DFT results

According to r2SCAN+rVV10, a Se atom (bonded to 2 H, and to Al of the surface) of intact adsorbed H2Se on bare α-Al2O3(0001) (coverage 0.73 per nm²) (remark: at best metastable, as a reacted form is lower) has a shortest Se–H bond length of 1.47 Å, a distance from Se to its farthest bonded H neighbor of 1.50 Å, a Se–Al bond length to the surface of 2.56 Å and a z − z(top heavy atom of the adsorbate-free surface) of 2.6 Å.